{"compound": "NaRa2O6Cl", "space_group": "Fm-3m", "method": "HSE06 hybrid DFT", "bulk elastic modulus [GPa]": 88}
{"compound": "RuCuAl4", "space_group": "No. 166", "method": "DFT (PBEsol)", "bulk elastic modulus [GPa]": 111}
{"compound": "BaAuZnGa2", "space_group": "I-4m2", "method": "PET-MAD-S 1.6 (machine-learned potential)", "bulk elastic modulus [GPa]": 57}
{"compound": "Mn6SiGe2", "space_group": "P-62m", "method": "DFT (PBEsol)", "bulk elastic modulus [GPa]": 115}
{"compound": "Rb2CaCdF6", "space_group": "No. 225", "method": "SevenNet-l3i5+D3(BJ) (machine-learned potential)", "bulk elastic modulus [GPa]": 53}
{"compound": "LuScCu2O4", "space_group": "P-3m1", "method": "MACE-MPA-0+D3(BJ) (machine-learned potential)", "bulk elastic modulus [GPa]": 137}
{"compound": "Ca2SeH2", "space_group": "No. 139", "method": "DFT (PBEsol)", "bulk elastic modulus [GPa]": 52}
{"compound": "TaTiW2", "space_group": "No. 10", "method": "SevenNet-0 (machine-learned potential)", "bulk elastic modulus [GPa]": 215}
{"compound": "Rh5Co", "space_group": "No. 123", "method": "PET-OMat-S (machine-learned potential)", "bulk elastic modulus [GPa]": 196}
{"compound": "TiAl3Co4", "space_group": "No. 229", "method": "HISS", "bulk elastic modulus [GPa]": 208}
{"compound": "Cu2La2Sb2N", "space_group": "No. 139", "method": "HSE06 hybrid DFT", "bulk elastic modulus [GPa]": 52}
{"compound": "CaSnS2", "space_group": "P4/mmm", "method": "DFT (PBEsol)", "bulk elastic modulus [GPa]": 62}
{"compound": "VW2NbC4", "space_group": "No. 65", "method": "PET-MAD-S 1.6 (machine-learned potential)", "bulk elastic modulus [GPa]": 307}
{"compound": "Zn7S6Se", "space_group": "No. 160", "method": "Stillinger-Weber (force field)", "bulk elastic modulus [GPa]": 82}
{"compound": "Nb2Pt", "space_group": "No. 140", "method": "HSE06 hybrid DFT", "bulk elastic modulus [GPa]": 234}
{"compound": "MgInAlTe4", "space_group": "I-4", "method": "HISS+SOC", "bulk elastic modulus [GPa]": 27}